- orthorhombic LiFeF₄ (space group Cmmm): DFT-PBEsol (remark: doubtful) hole mass (harmonic mean over directions) 1.701 m_e
- rocksalt gallium telluride (space group Fm3̄m): DFT-PBEsol density of states within about 0.2 eV of the Fermi level 0.386 states/eV per atom, mean Fermi velocity 11.77 10⁵ m/s
- monoclinic ZrSiP₂ (space group Pm): RPA@r²SCAN (remark: doubtful: it includes the strain energy of another functional's geometry) energy of formation -0.83 eV/atom
- orthorhombic HfNb₂Mn (space group Immm): DFT-HSE06 density of states within about 0.2 eV of the Fermi level 0.507 states/eV per atom, mean Fermi velocity 5.276 10⁵ m/s
- rhombohedral Sc₂BaSnO₆ (space group R3): LAK (remark: doubtful: it includes the strain energy of another functional's geometry) energy of formation -3.11 eV/atom
- orthorhombic Na₃HF₂ (space group Immm): DFT-PBEsol static permittivity 6.2
- tetragonal RhPt₄Au₄ (space group I4/mmm): BEEF-vdW density of states within about 0.4 eV of the Fermi level 1.222 states/eV per atom, energy of mixing from Pt5Au4 and Rh5Au4 in the I4/mmm structure 3.487 meV/atom
- Cs2PbZn2Se4 (space group C2/m), on the lattice of Cs2PbZn2S4: DFT-PBEsol mean distance to the nearest neighbour 2.699 Å, mean distance from the Se site to its first shell of neighbours 2.468 Å
- cubic VCu₃ (space group Pm3̄m): DFT-r2SCAN volume 12.6 Å³/atom
- orthorhombic Cd₂HgZnTe₃S (space group Pmm2): DFT-r2SCAN hole mass (harmonic mean over directions) 0.462 m_e, highest zone-centre vibration of the computed cell 254.3 cm⁻¹
- orthorhombic Ba₃CaBe₂N₄ (space group Amm2): DFT-HSE06 (remark: doubtful: the cell and its end members may not have kept one structure) energy of mixing from Ba2BeN2 and Ca2BeN2 in the I4/mmm structure 64.99 meV/atom
- rhombohedral ZnAlAsS (space group R3m), (101̄0) plane strained biaxially by +2%: DFT-PBEsol volume 21.6 Å³/atom
- TaNi2 (space group Fd-3m): DFT (LDA) theoretical band gap 0.00 eV
- tetragonal Ga₆PAs₃Sb₂ (space group P4̄m2): DFT-PBEsol volume 24.1 Å³/atom
- tetragonal KAuSe₂ (space group P4/mbm), (100) plane strained biaxially by -1%: PET-MAD-S 1.6 (machine-learned potential) energy relative to the unstrained cell 1.052 meV/atom, mean in-plane stress, positive in tension -0.652 GPa
- pyrite-type lead dioxide: DFT-r2SCAN energy of formation -0.93 eV/atom; vs experiment: PbO2 (β, P42/mnm): formation enthalpy = -66.12 kcal/mol (298 K)
- tetragonal CaHfN₂ (space group P4/nmm): DFT-PBEsol (remark: without LO-TO splitting) top optical phonon 752 cm-1
- tetragonal Al₄SnSiSe₂ (space group I4̄): DFT-r2SCAN lattice constant a 5.833 Å, lattice constant c 11.81 Å, density 3.410 g/cm³, mean distance to the nearest neighbour 2.486 Å
- monoclinic HfSnPt₂Se₈ (space group P2/m), [100] axis strained by +2.4%, remaining dimensions unchanged: vdW-DF-cx (remark: doubtful: the gap is so narrow that the bands may be crossed or inverted) theoretical band gap 0.04 eV
- tetragonal ZrIr₂Li (space group P4/mmm): LAK density of states within about 0.2 eV of the Fermi level 0.582 states/eV per atom
- tetragonal VMnRu₂ (space group P4/mmm): DFT-PBEsol net moment 0.88 μB/atom
- hexagonal NaLuO₂ (space group P6₃/mmc), uniaxially strained by +2% along [11̄00]: HSE06+BSE refractive index at 589 nm with excitons 1.996
- tetragonal Ag₂HgSiTe₄ (space group I4̄2m): HSE12 mean electron mass 0.10 m_e
- rhombohedral In₄GaPAs₄ (space group R3m): PET-OMat-S (machine-learned potential) (remark: without LO-TO splitting) top optical phonon 324 cm-1